Calculated properties

* Bi6Ti3TeO18 (space group P1), Al on Ti's site, site 1a at 0.19 0.05 0.42, in the growth that favours it most: r2SCAN with HSE06 band edges (remark: further charges may be stable) formation energy (charge +1, Fermi level at VBM) 1.00 eV, formation energy (charge -1, Fermi level at VBM) 2.37 eV
* NaAgZnF₄ (space group Imma), Ag vacancy (V_Ag), growth conditions giving the lowest defect formation energy: r2SCAN with HSE06 band edges (remark: further charges may be stable) formation energy (charge 0, Fermi level at VBM) 0.39 eV, formation energy (charge -1, Fermi level at VBM) 2.17 eV